Simulation summary

We ran DFT-r2SCAN on Ho3Ni3Ga [Cmcm] and found that its formation enthalpy is -0.54 eV atom⁻¹.
We ran DFT-r2SCAN on orthorhombic PbSnS<sub>3</sub> [No. 64] and found that its formation enthalpy is -0.51 eV atom⁻¹.
We ran r2SCAN+rVV10 on V8O7Cl2 [P-3m1] and found that its formation enthalpy is -2.13 eV atom⁻¹.
When MgIr2O6 [P42/mnm] is calculated with DFT-r2SCAN, the formation enthalpy is -1.35 eV atom⁻¹.
We ran DFT-HSE06 on tetragonal Na<sub>2</sub>Cu<sub>8</sub>Se<sub>5</sub> [No. 139] and found that its formation enthalpy is -0.43 eV atom⁻¹.
When rhombohedral KWF<sub>7</sub> [No. 160] is calculated with DFT-PBE, the formation enthalpy is -2.78 eV atom⁻¹.
When rhombohedral (POBr<sub>3</sub>)(P<sub>4</sub>O<sub>9</sub>) [No. 160] is calculated with r2SCAN+D4, the formation enthalpy is -1.69 eV atom⁻¹.
When orthorhombic CrSiB [No. 63] (without spin polarization) is calculated with DFT-r2SCAN, the formation enthalpy is -0.19 eV atom⁻¹.
When cubic Cs<sub>2</sub>BeF<sub>4</sub> [No. 216] is calculated with DFT-PBE, the formation enthalpy is -2.85 eV atom⁻¹.
When hexagonal Ta<sub>2</sub>NbS<sub>6</sub> [No. 193] is calculated with r2SCAN+rVV10, the formation enthalpy is -1.22 eV atom⁻¹.
When tetragonal Ba<sub>2</sub>PdZn<sub>3</sub>As<sub>4</sub> [No. 115] (without spin polarization) is calculated with r2SCAN+rVV10, the formation enthalpy is -0.79 eV atom⁻¹.
When RbZn4SiSb2 [P4/mmm] is calculated with r2SCAN+rVV10, the formation enthalpy is -0.16 eV atom⁻¹.
When orthorhombic CsTaWO<sub>6</sub> [No. 74] is calculated with DFT-r2SCAN, the formation enthalpy is -2.73 eV atom⁻¹.
When orthorhombic BaCdAu<sub>2</sub>(CN)<sub>6</sub> [No. 44] is calculated with DFT-r2SCAN, the formation enthalpy is 0.05 eV atom⁻¹.
When orthorhombic Bi<sub>2</sub>CoO<sub>5</sub> [No. 36] is calculated with r2SCAN+U, the formation enthalpy is -1.18 eV atom⁻¹.
When orthorhombic Gd<sub>6</sub>Ir<sub>2</sub>Al [No. 71] is calculated with DFT-r2SCAN, the formation enthalpy is -0.56 eV atom⁻¹.